Calculations on HfCl4 adsorbed on a full inhibitor layer of butyl(dimethylamino)dimethylsilane (bound by SiMe2(nBu)(NMe2) + H* → SiC6H15* + C2H7N; 2.1 per nm²), less one molecule per cell, on amorphous SiO2 with 4.1×10¹⁴ OH/cm² (cell footprint 1.45 nm²) with r²SCAN+rVV10 (remark: one patch of a glass that a learned potential made; the slab has a lower form) yield a shortest chlorine–hydrogen distance, from the molecule to the surface of 2.50 Å, a shortest hafnium–oxygen distance, from the molecule to the surface of 2.36 Å, a Δz of the precursor's Hf from the undisturbed layer's top heavy atom, positive above it of -2.7 Å and a Bader charge of the adsorbate of -0.02 e.